Simulation summary

We ran DFT (PBEsol) on rutile-type RuO2 and found that its electronic density of states near the Fermi level (within about 0.4 eV) is 0.680 states/eV per atom.